DFT results

Rb4NaNb5O15 (Pm)
functional: r²SCANh
calculated E_gap with SO coupling: 3.04 eV
calculated density: 5.26 g cm⁻³
ΔE vs. competing phases: 35 meV atom⁻¹

AgTe3 (Im-3m)
functional: r²SCAN
heat of formation: -0.01 eV/atom

RbScSnO4 (Pm)
functional: HSE
calculated min. direct gap: 4.72 eV
calculated density: 4.45 g cm⁻³
ΔE vs. competing phases: 24 meV atom⁻¹

(012) SnSe₂ surface (P2₁/c, no. 14)
functional: r²SCAN+rVV10
surface energy γ: 0.20 J/m²

PtGeTe (P2₁3, no. 198)
functional: HSE
BTE-calculated κ_latt in the direction of easiest heat flow at 300 K (DFT-HSE06): 17.99 W/(m·K)

(001) Y₂BC₂ surface (I4/mmm, no. 139)
functional: GGA-PBEsol
surface energy γ: 1.77 J/m²

D022 Al₃Hf
functional: r²SCAN
root mean square Fermi velocity: 7.56 10⁵ m/s
plasma energy along the a direction: 5.17 eV
plasma frequency along the b axis: 5.17 eV
plasma frequency for light polarized along c: 4.76 eV

ZnSrB₂O₅ (C2/c, no. 15)
functional: r²SCANh
calculated min. direct gap: 5.75 eV
calculated density: 4.36 g cm⁻³
ΔE vs. competing phases: 44 meV atom⁻¹

InRh₃Sc₂ (P3̄m1, no. 164)
functional: r²SCAN
spin polarization P of the electric current (P < 0 for minority spin): 0.00 %
lowest plasma frequency ω_p along any direction: 2.06 eV
largest plasma energy ħω_p along any direction: 2.17 eV
electron mean free path–resistivity product λρ_0: 45.8 10⁻¹⁶ Ω m²
resistivity–mean free path product along the most favorable axis: 43.9 10⁻¹⁶ Ω m²
ρλ along the worst axis: 50.1 10⁻¹⁶ Ω m²

CrGaTeO₆ (P4₂nm, no. 102)
functional: Meep, on r²SCAN with the gap of HSE06
wire-grid polarizer extinction ratio at 365 nm: 0.0 dB
transmittance of the wire-grid polariser at a wavelength of 365 nm: 96 %

Cu₂TlO₂ (Imma, no. 74)
functional: r²SCAN
calculated density: 8.04 g cm⁻³
ΔE vs. competing phases: -11 meV atom⁻¹
E_coh: 3.78 eV/atom

Ga₂Co₃Mn (Cmmm, no. 65)
functional: r²SCAN, from the optical spectrum
free-carrier plasma energy: 2.91 eV

(101) CaFe2O4-type La₂BaO₄ surface
functional: r²SCAN+rVV10
surface energy γ: 1.06 J/m²

CuNi2O4 (Fd-3m)
functional: r²SCAN
calculated energy band gap: 0.00 eV

Ni₂Te₃O₈ (C2/c, no. 15)
functional: r²SCAN+U
average volume per atom: 14.2 Å3/atom

Zr₂SiSb₃ (P2₁/m, no. 11)
functional: r²SCAN
width of the photon-energy interval showing hyperbolic behaviour: 0.02 eV
chroma in the L*a*b* color space: 1
CIE 1976 lightness (L*): 77
a* value: -1
b* color value (+ yellow, − blue): -1
minimum ħω_p over polarizations: 1.33 eV

Fe₁₀ScSi₂ (C2/m, no. 12)
functional: r²SCAN
calculated energy band gap: 0.00 eV

Pr2MnTiO6 (P21/c)
functional: Boltzmann equation in r²SCAN+U
relative contribution of phonon coherences to the lattice thermal conductivity at 300 K (BTE, r2SCAN+U): 11.00 %
r2SCAN+U average phonon linewidth-to-frequency ratio at 300 K: 3.2 %

Bi3FeO7 (P21)
functional: r²SCAN
average volume per atom: 13.9 Å3/atom

Sr3In2N4 (Pnna)
functional: HSE
calculated min. direct gap: 1.75 eV
calculated E_gap with SO coupling: 1.75 eV
calculated density: 5.54 g cm⁻³
ΔE vs. competing phases: 183 meV atom⁻¹

LaSrTe₂ (R3̄m, no. 166), wavelength: 1064, thickness: 10
functional: GGA-PBEsol
difference in %R between polarizations (λ = 1064 nm): 16 points

ZnIn2GeAs4 (I-42m)
functional: r²SCAN+rVV10
net magnetic moment μ: 0.00 Bohr magnetons per atom

SnSe (Pnma)
functional: r²SCAN+rVV10
r2SCAN-BTE κ_l ∥ a at 300 K: 0.93 W/(m·K)
lattice contribution to the c-axis thermal conductivity at 300 K from Boltzmann transport theory at the r2SCAN level: 1.43 W/(m·K)
cutoff MFP giving half of the total lattice thermal conductivity at 300 K by the BTE with the r2SCAN meta-GGA: 13.0 nm
directionally averaged lattice thermal conductivity κ_l at 300 K for a monoisotopic composition (Peierls–Boltzmann equation, r2SCAN): 1.79 W/(m·K)
four-phonon contribution to the total scattering rate of heat-carrying phonons at 300 K (BTE, r2SCAN): 15.7 %
measured: thermal conductivity 0.65 W/(m K) (polycrystal, 300 K, total), thermal conductivity 1.9 W/(m K) (single crystal, along c, 300 K, total)

(100) WTa₈ surface (I4/mmm, no. 139)
functional: r²SCAN+rVV10
WF: 3.93 eV